Computed values

Q: What does r2SCAN+rVV10 give for orthorhombic K$_2$RhBr$_5$ (space group Cmcm, No. 63)?
A: The E$_{form}$ is -1.2 eV/atom.

Q: What does DFT (r2SCAN) give for tetragonal MgMnGa$_2$ (space group P4/mmm, No. 123)?
A: The bare conduction-electron plasma energy E$_p$ is 5.51 eV, the smallest eigenvalue of the unscreened plasma frequency tensor is 5.37 eV, the position of the lowest plasmon resonance is 14.41 eV, the localised surface plasmon Q factor (−ε$_1$/ε$_2$) for 633 nm light is 0.27, the solar absorptivity of the opaque material is 32 % and the luminous transmittance T$_{lum}$ for a 10 nm thin film is 14 %.

Q: What does r2SCAN+U give for TiNbF6 (space group I4/mmm)?
A: The magnetization is 0.26 T.

Q: What does DFT (r2SCAN) give for Rh5ZnAl4 (space group P4/mmm)?
A: The average Rh Bader charge is -1.77 e, the average Zn Bader charge is 0.45 e and the average Al Bader charge is 2.10 e.

Q: What does DFT (r2SCAN) give for tetragonal Th$_5$Sc$_3$ (space group P4/mmm, No. 123)?
A: The C$_{abs}$/V of a small sphere in water (400–700 nm) is 9.3 μm²/μm³ and the C$_{abs}$/V of a small sphere in water (700–1350 nm) is 2.6 μm²/μm³.

Task: estimate the r2SCAN+rVV10 result for orthorhombic C$_{14}$H$_{16}$O$_2$Pd (space group C222$_1$, No. 20).
Answer: CBM effective mass 7.70 m₀

Q: What does DFT (r2SCAN) give for tetragonal Ca$_2$MgZn$_3$Ge$_4$ (space group P$\bar{4}$m2, No. 115)?
A: The principal component of the electric field gradient at the calcium site is 0.99 ×10²¹ V/m², the (V$_{xx}$ − V$_{yy}$)/V$_{zz}$ at the Ca site is 0.44, the modulus of the calcium nuclear quadrupole coupling e²Qq/h is 0.973 MHz, the highest NQR transition frequency for Ca is 0.204 MHz, the principal component of the electric field gradient at the magnesium site is -0.78 ×10²¹ V/m² and the (V$_{xx}$ − V$_{yy}$)/V$_{zz}$ at the Mg site is 0.00.

Q: What does DFT (r2SCAN) give for tetragonal CaPd$_4$Si$_3$ (space group P4/mmm, No. 123)?
A: The ε$_2$^inter(3 eV) is 7.3 and the ε$_2$^inter(5 eV) is 6.6.

Q: What does r2SCAN shifted to the HSE06 gap give for orthorhombic Ho$_2$UN$_4$ (space group Pbam, No. 55)?
A: The refractive index for 589 nm light polarised parallel to the a-axis is 2.93, the index of refraction along b at a wavelength of 589 nm is 2.97 and the index of refraction along c at a wavelength of 589 nm is 2.88.

Q: What does DFT (r2SCAN) give for tetragonal CrMn$_2$Ru (space group P4/mmm, No. 123)?
A: The n(Cr 3d) per atom summed over filled states is 5.0, the centre of gravity of the occupied Cr 3d states with respect to the Fermi energy is -2.71 eV, the n(Mn 3d) per atom summed over filled states is 5.6, the centre of gravity of the occupied Mn 3d states with respect to the Fermi energy is -2.93 eV, the n(Ru 4d) per atom summed over filled states is 7.6 and the centre of gravity of the occupied Ru 4d states with respect to the Fermi energy is -2.40 eV.

Q: What does r2SCAN+rVV10 give for Fr2EuInI6 (space group Fm-3m)?
A: The modulus of the Eu atomic spin moment with SO coupling is 6.70 μB.

Q: What does r2SCAN+rVV10 give for rhombohedral Ca$_2$IrGa (space group R3m, No. 160)?
A: The C$_{abs}$/V of a small sphere in water (400–700 nm) is 25 μm²/μm³ and the C$_{abs}$/V of a small sphere in water (700–1350 nm) is 13 μm²/μm³.